Simulation summary

| formula | space group | functional | result |
|---|---|---|---|
| Zr3ScN4 | Pm-3m, No. 221 | r²SCAN+rVV10 | volumetric mass density 6.59 g/cm3; energy relative to competing phases 5 meV/atom; cohesive energy of the solid 7.27 eV per atom; density of states at the Fermi energy 0.28 per eV per atom |
| HgAg2SiO4 | Fmm2, No. 42 | DFT-r2SCAN | volumetric mass density 7.34 g/cm3; energy relative to competing phases 81 meV/atom; cohesive energy of the solid 3.98 eV per atom |